Co3Ni in Pm-3m, (111) surface, 8.0 Å film; DFT (PBEsol); surface energy 2.48 J m⁻²
SrMgAg2In2 in P-3m1, (10-10) surface, 12.3 Å film; WC (remark: doubtful: it includes the strain energy of another functional's geometry); surface energy 1.08 J m⁻²
Fe5Co3PdNi in P4mm, (1 1 0)-oriented surface, 5.7-Å-thick slab; DFT (PBEsol); surface energy 2.49 J m⁻²
La6RhCo in R-3, (11-20)-oriented surface, 10.1-Å-thick slab; DFT (PBEsol); surface energy 0.86 J m⁻²
Ag2TeS2Se in Cmc21, (0 1 0)-oriented surface, 4.2-Å-thick slab; MS1 (remark: doubtful: it includes the strain energy of another functional's geometry); surface energy 0.06 J m⁻²
cotunnite PbCl2, (0 0 1)-oriented surface, 5.0-Å-thick slab; r2SCAN meta-GGA; surface energy 0.27 J m⁻²
Co8Si in I4/mmm, (1 1 0)-oriented surface, 10.4-Å-thick slab; SevenNet-0 (machine-learned potential); surface energy 2.22 J m⁻²
Pt2Sn3 in R-3c, (10-11) surface, 5.6 Å film; DFT (PBEsol); surface energy 0.76 J m⁻²
Hf2CuSi4 in Cmcm, (0 0 1)-oriented surface, 9.1-Å-thick slab; HSE06 hybrid DFT (remark: doubtful: it includes the strain energy of another functional's geometry); surface energy 1.98 J m⁻²
Ni4Cu5 in I4/mmm, (1 1 0)-oriented surface, 10.5-Å-thick slab; r2SCAN+rVV10 (remark: doubtful: it includes the strain energy of another functional's geometry); surface energy 2.67 J m⁻²
Zr2MoAu in P4/mmm, (1 1 0)-oriented surface, 4.8-Å-thick slab; SCAN+rVV10 (remark: doubtful: it includes the strain energy of another functional's geometry); surface energy 1.97 J m⁻²
MnTiF6 in Fm-3m, (001) surface, 11.9 Å film; HSE06 hybrid DFT; surface energy 0.27 J m⁻²
TiMo2Al in F-43m, (1 1 0)-oriented surface, 6.6-Å-thick slab; r2SCAN meta-GGA; surface energy 2.29 J m⁻²
SrCuRhSb2 in P4/nmm, (1 0 0)-oriented surface, 9.1-Å-thick slab; r2SCAN meta-GGA; surface energy 0.76 J m⁻²
AgBi2O3F in P21/m, (0 1 0)-oriented surface, 8.9-Å-thick slab; DFT (PBEsol); surface energy 0.43 J m⁻²
Rh2Ga2Ge in P-3m1, (10-10)-oriented surface, 7.2-Å-thick slab; MACE-MPA-0 (machine-learned potential); surface energy 1.30 J m⁻²